Relaxed structures from a DFT study of the reaction O-H* + O-HfCl3* → (O)2HfCl2* + HCl (later ligand exchange; following O-H* + HfCl4 → O-HfCl3* + HCl; the grafted Hf is bonded to one O and two OH of the surface) on hydroxylated α-Al2O3(0001), with 15.3 bridging OH per nm²

They can include metastable forms and reference structures, such as a clean host or a free molecule. Learned potentials proposed many of the starting structures, and made any amorphous part.

A slab (Al49Cl2H19HfO84), relaxed in r2SCAN+rVV10 with the first 35 atoms held:
155
Lattice="12.5758 0 0 -6.2879 10.891 0 0 0 22.5" pbc="T T F"
Al 0.001 0 6
Al 8.085 1.556 6
Al 3.594 3.112 6
Al -0.897 4.668 6
Al 7.187 6.224 6
Al 2.696 7.78 6
Al -1.796 9.335 6
O 11.002 0.59 6.137
O 1.299 1.069 6.137
O 3.871 1.453 6.137
O 6.511 2.146 6.137
O 9.383 2.625 6.137
O -0.621 3.009 6.137
O 2.019 3.702 6.137
O 4.892 4.181 6.137
O 7.464 4.565 6.137
O -2.472 5.258 6.137
O 0.401 5.737 6.137
O 2.972 6.121 6.137
O 5.612 6.814 6.137
O -4.091 7.293 6.137
O -1.519 7.677 6.137
O 1.121 8.369 6.137
O 3.994 8.848 6.137
O 6.565 9.233 6.137
O -3.37 9.925 6.137
O -0.498 10.404 6.137
O 2.074 10.789 6.137
Al 5.391 1.038 7.002
Al 0.899 2.594 7.002
Al 8.984 4.149 7.002
Al 4.492 5.705 7.002
Al 0.001 7.261 7.002
Al -4.49 8.817 7.002
Al 3.594 10.373 7.002
Al 2.696 0.519 7.279
Al 10.78 2.074 7.281
Al 6.29 3.632 7.28
Al 1.797 5.19 7.283
Al -2.694 6.742 7.279
Al 5.388 8.298 7.282
Al 0.9 9.853 7.282
O 4.274 0.067 8.283
O 6.789 0.561 8.277
O 9.602 0.933 8.278
O -0.213 1.619 8.282
O 2.296 2.116 8.281
O 5.103 2.487 8.278
O 7.868 3.178 8.278
O 10.382 3.672 8.275
O 0.615 4.044 8.281
O 3.374 4.734 8.279
O 5.891 5.227 8.275
O 8.699 5.601 8.277
O -1.114 6.291 8.277
O 1.398 6.782 8.28
O 4.207 7.156 8.28
O 6.972 7.845 8.282
O -3.091 8.336 8.277
O -0.286 8.712 8.276
O 2.482 9.402 8.279
O 4.995 9.895 8.28
O -4.773 10.269 8.282
Al 8.089 1.556 9.149
Al 3.591 3.117 9.141
Al -0.899 4.672 9.14
Al 7.186 6.219 9.147
Al -1.791 9.329 9.148
Al 2.694 7.779 9.165
Al -6.286 10.889 9.15
Al 5.391 1.039 9.609
Al 0.897 2.603 9.615
Al 8.986 4.152 9.61
Al 4.482 5.715 9.615
Al 0.005 7.26 9.619
Al -4.495 8.807 9.608
Al 3.592 10.369 9.614
O 4.718 4.076 10.449
O 8.364 0.129 10.459
O 11.195 0.478 10.477
O 1.118 0.971 10.479
O 3.861 1.681 10.471
O 6.692 2.037 10.464
O 9.192 2.515 10.454
O -0.637 3.214 10.454
O 2.202 3.591 10.487
O 7.471 4.791 10.465
O -2.287 5.159 10.459
O 0.207 5.624 10.468
O 2.97 6.344 10.47
O 5.801 6.703 10.462
O 8.306 7.187 10.472
O -1.515 7.892 10.478
O 1.304 8.276 10.452
O 3.811 8.744 10.469
O 6.568 9.456 10.467
O -3.179 9.8 10.455
O -0.683 10.299 10.461
Al 2.705 0.488 11.333
Al 10.763 2.061 11.384
Al 6.299 3.632 11.388
Al -2.691 6.738 11.401
Al 5.384 8.29 11.403
Al 0.913 9.862 11.386
Al 1.792 5.212 11.463
Al 12.56 0 11.727
Al 8.061 1.581 11.721
Al 3.609 3.173 11.69
Al -0.888 4.666 11.687
Al 7.159 6.242 11.711
Al 2.667 7.793 11.746
Al -1.795 9.35 11.721
O -2.049 3.553 12.537
O 4.067 0.011 12.592
O 6.931 0.458 12.6
H 4.839 0.604 12.617
O 9.599 1.109 12.571
O 5.112 2.655 12.561
O 7.663 3.105 12.618
H 8.402 3.734 12.638
O 0.627 4.22 12.606
O 3.178 4.646 12.621
O 6.037 5.111 12.597
O 8.687 5.795 12.62
O -1.284 6.185 12.611
O 1.558 6.674 12.605
O 4.217 7.317 12.561
O 6.771 7.763 12.624
O -2.932 8.233 12.617
H 7.52 8.381 12.637
O -0.258 8.903 12.579
O 2.276 9.336 12.614
O 5.149 9.771 12.612
H 3.032 9.944 12.646
O -4.742 10.477 12.56
O -0.413 1.513 12.66
O 2.479 2.057 12.694
H 3.885 5.305 12.715
H 0.645 6.98 12.698
H 7.298 0.19 13.446
H 2.999 1.629 13.396
H 6.404 4.842 13.442
H 9.773 1.333 13.486
H 5.262 2.908 13.472
H 10.549 3.471 13.499
H -1.539 5.968 13.511
H 8.683 6.21 13.485
H 4.333 7.499 13.493
H -2.567 8.053 13.485
H -0.097 9.172 13.483
H 5.488 9.497 13.468
H -4.528 10.613 13.488
Hf 0.655 2.665 13.732
Cl -0.941 3.454 15.412
Cl 1.893 1.404 15.471

A slab (Al49Cl2H19HfO84), relaxed in r2SCAN+rVV10 with the first 35 atoms held:
155
Lattice="12.5758 0 0 -6.2879 10.891 0 0 0 22.5" pbc="T T F"
Al 0.001 0 6
Al 8.085 1.556 6
Al 3.594 3.112 6
Al -0.897 4.668 6
Al 7.187 6.224 6
Al 2.696 7.78 6
Al -1.796 9.335 6
O 11.002 0.59 6.137
O 1.299 1.069 6.137
O 3.871 1.453 6.137
O 6.511 2.146 6.137
O 9.383 2.625 6.137
O -0.621 3.009 6.137
O 2.019 3.702 6.137
O 4.892 4.181 6.137
O 7.464 4.565 6.137
O -2.472 5.258 6.137
O 0.401 5.737 6.137
O 2.972 6.121 6.137
O 5.612 6.814 6.137
O -4.091 7.293 6.137
O -1.519 7.677 6.137
O 1.121 8.369 6.137
O 3.994 8.848 6.137
O 6.565 9.233 6.137
O -3.37 9.925 6.137
O -0.498 10.404 6.137
O 2.074 10.789 6.137
Al 5.391 1.038 7.002
Al 0.899 2.594 7.002
Al 8.984 4.149 7.002
Al 4.492 5.705 7.002
Al 0.001 7.261 7.002
Al -4.49 8.817 7.002
Al 3.594 10.373 7.002
Al 2.695 0.519 7.28
Al 10.781 2.073 7.28
Al 6.288 3.631 7.282
Al 1.798 5.19 7.281
Al -2.694 6.743 7.279
Al 5.389 8.298 7.282
Al 0.899 9.854 7.282
O 4.272 0.068 8.285
O 6.787 0.561 8.278
O 9.6 0.937 8.28
O -0.214 1.619 8.279
O 2.297 2.115 8.279
O 5.101 2.486 8.282
O 7.87 3.178 8.284
O 10.382 3.674 8.279
O 0.615 4.043 8.276
O 3.376 4.735 8.277
O 5.892 5.224 8.276
O 8.701 5.599 8.282
O -1.118 6.292 8.277
O 1.398 6.787 8.276
O 4.209 7.157 8.277
O 6.975 7.841 8.283
O -3.091 8.334 8.28
O -0.288 8.714 8.277
O 2.482 9.405 8.279
O 4.995 9.893 8.275
O -4.773 10.266 8.28
Al 3.586 3.118 9.148
Al -0.893 4.672 9.134
Al 7.185 6.216 9.147
Al -6.286 10.887 9.146
Al 8.085 1.553 9.152
Al 2.696 7.78 9.162
Al -1.795 9.333 9.152
Al 5.381 1.042 9.614
Al 0.901 2.598 9.615
Al 8.988 4.153 9.612
Al 4.481 5.713 9.613
Al 0.006 7.271 9.615
Al -4.492 8.804 9.611
Al 3.591 10.368 9.611
O 4.708 4.072 10.448
O 0.215 5.634 10.447
O 1.305 8.287 10.449
O 8.366 0.139 10.461
O 11.193 0.467 10.463
O 1.115 0.961 10.468
O 3.85 1.679 10.481
O 6.69 2.04 10.467
O 9.201 2.532 10.48
O -0.631 3.214 10.456
O 2.203 3.595 10.473
O 7.468 4.783 10.473
O -2.284 5.151 10.481
O 2.973 6.352 10.461
O 5.804 6.698 10.459
O 8.312 7.177 10.481
O -1.515 7.895 10.48
O 3.813 8.744 10.465
O 6.568 9.443 10.464
O -3.183 9.8 10.461
O -0.686 10.304 10.466
Al 2.69 0.492 11.357
Al 10.781 2.04 11.381
Al 6.265 3.625 11.385
Al -2.679 6.739 11.405
Al 5.385 8.28 11.403
Al 0.91 9.873 11.388
Al 1.812 5.226 11.455
Al 8.062 1.598 11.726
Al 3.572 3.163 11.708
Al -0.847 4.686 11.67
Al 7.164 6.235 11.709
Al 2.67 7.808 11.741
Al -1.802 9.357 11.728
Al 6.277 10.868 11.717
O 4.052 0.013 12.602
O 6.935 0.473 12.604
H 4.812 0.62 12.633
O 9.594 1.141 12.579
O -0.426 1.465 12.631
O 5.087 2.65 12.564
O 7.637 3.117 12.631
H 8.26 3.857 12.62
O 0.67 4.254 12.566
O 3.195 4.667 12.608
O 6.023 5.115 12.584
O 8.699 5.74 12.631
O -1.275 6.185 12.601
O 1.562 6.692 12.595
O 4.215 7.316 12.555
O 6.779 7.747 12.628
O -2.934 8.217 12.615
H 7.515 8.381 12.648
O -0.261 8.914 12.582
O 2.278 9.35 12.611
O 5.143 9.756 12.603
H 3.037 9.954 12.643
O -4.747 10.45 12.564
O 2.403 2.081 12.699
O -1.811 3.494 12.655
H 3.918 5.309 12.677
H 0.65 7.003 12.677
H 10.069 3.782 13.246
H 7.306 0.199 13.446
H 2.875 1.68 13.448
H 9.799 1.356 13.489
H 5.242 2.886 13.478
H 6.315 4.871 13.464
H -1.418 6.014 13.535
H 8.697 6.158 13.497
H 4.328 7.495 13.489
H -2.602 8.061 13.501
H -0.098 9.179 13.487
H 5.475 9.502 13.467
H -4.588 10.676 13.487
Hf 0.47 2.741 13.73
Cl 1.677 1.365 15.41
Cl -0.85 3.732 15.518
